Calculated properties

Crystal	Space group	System	Method	Remark	Result
previously adsorbate-free (110) face of rutile-structure SnO2 in which 2 bromine atoms take the place of each of 7.0 oxygen atoms per nm²	-	reaction O(surface) + 2 HBr(g) → 2 Br(surface) + H2O(g), 1.29 nm^2 surface supercell	r2SCAN+rVV10	not checked against measurements; a rebuilt layer, which a real surface needn't reach; sensitive to the slab's thickness	mean energy of reaction for building up this coverage from zero -0.72 eV; mean energy of reaction for raising the coverage from 4.7 per nm² to this value 1.03 eV
NH2/NH-terminated β-Si3N4(0001) (6.0 NH2/nm², 6.0 NH/nm²)	-	etch step (*N)2(*NH)Ge(NH2) + HCl(g) → (*N)2(*NH)GeCl + NH3(g) (HCl replacing NH2; Ge in place of the reacting Si atom), supercell cross-section 1.50 nm²	HSE06-D3(BJ)//r2SCAN+rVV10	not checked against measurements	overall reaction energy (isolated reactants to isolated products) -0.69 eV; E(adsorbed products) − E(separated reactants) -0.95 eV; desorption energy E_des of the volatile product 0.26 eV
V adatom on free-standing O-doped 1H-TaS2 monolayer (one upper-face S replaced by O)	-	adatom arriving from the upper side, at its relaxed position	rev-vdW-DF2	-	Q_B(V) 1.12 e; Hirshfeld atomic spin moment, V 0.40 μ_B; total magnetic moment 0.6 μ_B; nearest-neighbour V–O distance 1.84 Å; nearest-neighbour V–S distance 2.22 Å; nearest-neighbour V–Ta distance 2.67 Å
transition state for the gas-phase ligand-exchange reaction TiF4 + GeH4 → TiHF3 + GeH3F	-	on the singlet surface	ωB97X-D3(BJ)	-	imaginary frequency magnitude 287 cm⁻¹; r(Ti–Ge) for the extra bond linking the two reactants 3.08 Å; Ti–Ge Mayer BO (additional inter-reactant bond) 0.21; Hirshfeld charge of the first reactant fragment -0.16 e
clean Ge(111)-(2×2) with adatoms	-	reaction PH2C(CH3)3(g) → PHC(CH3)3* + H* (dissociative adsorption; PHC(CH3)3 goes to the Ge rest atom and H to the Ge adatom) at an adatom and the nearest rest atom (bare Ge and bare Ge), periodic surface cell, 1.66 nm²	HSE06-D3(BJ)//r2SCAN+rVV10	r2SCAN+rVV10 missed its lab check on barriers	energy barrier measured from the adsorbed state 0.59 eV; TS energy vs. separated reactants -0.49 eV; reverse barrier height E_b,rev 0.81 eV; overall barrier height, largest energy difference between any state and a later, higher one 0.59 eV
gas-phase dissociative electron attachment e⁻ + BMe2(OPh) → BMe2 + OPh⁻	-	-	CCSD(T)//ωB97X-D3(BJ)	not checked against measurements	thermochemical threshold E_th(0 K) 2.86 eV
Pt(111) slab with a p(2×2) array of O adatoms in threefold fcc positions (¼ monolayer)	-	surface Pt atom (bonded to 9 Pt, and to C of the adsorbate; 1.1 Å below the adsorbate-free surface's top heavy atom) beside the adsorbed product of the step Ru(dmbd)(CO)3 → Ru(dmbd)(CO)2* + CO* (dmbd = 2,3-dimethylbutadiene), at a coverage of 0.94/nm²	r2SCAN+rVV10	the program warned about the relaxation's electronic state; the product may have lower forms	shortest Pt-Pt bond distance 2.78 Å; longest Pt–Pt bond length 2.87 Å; surface–adsorbate Pt–C bond length 1.84 Å
SiH3Cl* → SiH3* + Cl* on Br-precovered, Si-terminated tetragonal WSi2(112) (6.4 Br/nm²)	-	cell cross-section 1.24 nm^2	harmonic transition-state theory on optB88-vdW//rev-vdW-DF2	the same calculation in rev-vdW-DF2 missed its lab check on clean surfaces' barriers; the surface itself rearranges; the layer has a lower arrangement that the search missed; the layer rearranges into a higher form than its reference, and a lower one may exist	log₁₀ of the forward rate constant k_f (s⁻¹) at 200 °C -7.4; log₁₀ of the forward rate constant k_f (s⁻¹) at 300 °C -4.1; log₁₀ of the forward rate constant k_f (s⁻¹) at 400 °C -1.7
GaSb	-	argon interstitial (Ar_i)	DD-RSH-CAM	a lower state may be missing; this method missed its lab check	only thermodynamically stable charge state 0.00 e
a Si vacancy near the interface of Hf0.5Zr0.5O2/SiO2 on Si(001)	-	7.2 Å into the Si from interface 1, the upper (001) face of Si against SiO2, at a site bonded to 4 Si	HISS	one site in one model; a nearby site is lower; a lower state of another sort isn't counted; the defect moves or rebonds away from this site; the same calculation in HSE06 missed its lab check	effective correlation energy U for defect charge q = 0 0.13 eV; effective correlation energy U for defect charge q = -1 0.65 eV
first transition state for Al-N bond cleavage by F⁻ in the AlN cluster model AlCl2(H2O)-NHAl(OH)2(H2O) in water	-	3 further explicit waters, etchant at 1 mol/L, a path on which the metal first binds the new group; at this point: Al-F forms and 2 H transfers	ωB97M-V/SMD//B3LYP-D4	-	bond order (Wiberg) of the Al–N linkage to the departing fragment 0.47; IAO charge on the central Al atom 1.21 e; IAO charge on the leaving N -1.06 e; Wiberg bond index of the forming Al–F bond 0.14
Pt2Si	I4/mmm, no. 139	self-supporting film (orientation (101), thickness 2.96 nm), 27 atomic layers thick, terminated on each side by Pt 0.82 Å above the next Si plane before relaxation, current in the [010] direction at 300 K	RPBE on rescaled r2SCAN geometries	not checked against measurements	ballistic conductance normalised to width 15.4 G₀/nm; ballistic Landauer conductance per cross-sectional area G/A 0.397 ×10¹⁵ S/m²; ballistic conductance per unit area relative to bulk 0.813; σ/σ_bulk in the constant relaxation time approximation with τ = τ_bulk 0.636